{"formula": "LaCuHf2N4", "sg": "Cmcm", "xc": "r²SCAN", "formation energy [eV per atom]": -1.5}
{"formula": "monoclinic Pd2AuF6", "sg": "#12", "xc": "r²SCAN+rVV10", "Neel temperature [K]": 36, "mean field temperature [K]": 56, "Curie Weiss temperature [K]": 38, "magnon bandwidth [meV]": 61, "fastest magnon speed [km/s]": 12, "slowest magnon speed [km/s]": 2.1}
{"formula": "monoclinic C14H12N2O6", "sg": "#14", "xc": "r²SCAN+rVV10", "mean Bader basin volume (C) [Å³]": 9.8, "mean Bader basin volume (H) [Å³]": 5.8, "mean Bader basin volume (O) [Å³]": 14.7, "mean Bader basin volume (N) [Å³]": 7.1}
{"formula": "Rh8Zn5B4", "sg": "Cmmm", "xc": "r²SCAN", "colour CIELAB (L*)": 76, "colour CIELAB (a*)": -1, "colour CIELAB (b*)": 5, "colour CIELAB (C*)": 5}
{"formula": "triclinic Rb7NaZn2O6", "sg": "#2", "xc": "r²SCAN", "hole mass (at 5° from c) [m_e]": 15, "hole mass (at 8° from the normal to the bc plane) [m_e]": 34}
{"formula": "tetragonal CsTlGeTe5", "sg": "#140", "xc": "r²SCAN+rVV10", "band centre from the valence band top (filled shells, Ge 4s) [eV]": -9.48, "electrons per atom (filled shells, Ge 4p)": 2.4, "electrons per atom (filled shells, Te 5s)": 1.8, "band centre from the valence band top (filled shells, Te 5s) [eV]": -10.95, "electrons per atom (filled shells, Te 5p)": 4.2, "band centre from the valence band top (filled shells, Te 5p) [eV]": -2.46}
{"formula": "MnGaCr4S8", "sg": "F-43m", "xc": "r²SCAN", "magnetisation [T]": 0.35, "spin polarisation at Fermi level [%]": 78}
{"formula": "rhombohedral Ca2RhAl", "sg": "#160", "xc": "r²SCAN+rVV10", "interband ε2 (0.5 eV)": 80, "interband ε2 (0.75 eV)": 19, "interband ε2 (1 eV)": 7.7, "interband ε2 (1.25 eV)": 6.5, "interband ε2 (1.5 eV)": 11, "interband ε2 (2 eV)": 8.2}
{"formula": "olivine-type CoPO4", "xc": "r²SCAN+U", "electron density of states mass [m_e]": 11, "effective density of conduction states at 300 K [per cm³]": 9.3e+20, "distance to the next conduction band of its spin [eV]": 0.00, "hole mass [m_e]": 6.0, "hole density of states mass [m_e]": 9.3, "effective density of valence states at 300 K [per cm³]": 7.1e+20}
{"formula": "tetragonal La2Pd3SnGe4", "sg": "#115", "case": "Sn-119 Mossbauer data", "xc": "r²SCAN", "isomer shift against CaSnO3 or SnO2 (Sn) [mm/s]": 1.90, "quadrupole splitting (Sn) [mm/s]": 0.92, "field gradient Vzz (Sn) [×10²¹ V/m²]": -11.1, "field gradient's asymmetry (Sn)": 0.00}
{"formula": "YAgAu", "sg": "I4mm", "xc": "r²SCAN", "absorption of a small sphere in water (400 to 700 nm) [μm²/μm³]": 18, "absorption of a small sphere in water (700 to 1350 nm) [μm²/μm³]": 6.0}
{"formula": "monoclinic Mg(HSO4)2·H2O", "sg": "#14", "xc": "r²SCAN+rVV10", "mean Bader charge (Mg) [e]": 1.80, "mean Bader charge (H) [e]": 0.65, "mean Bader charge (S) [e]": 4.10, "mean Bader charge (O) [e]": -1.40}